Computed values

With MACE-MPA-0 (machine-learned potential), we obtain for MgFeO2 [I41/amd, no. 141] (remark: doubtful: it relaxed to a cell whose proportions differ from the given one's by over 8%) an elastic tensor component C44 of 73.35 GPa, a VRH Poisson's ratio of 0.345, a polycrystalline longitudinal sound velocity of 6.733 km s⁻¹, a vt (polycrystal) of 3.277 km s⁻¹ and a Debye temperature ΘD from the average sound velocity of 500.6 K.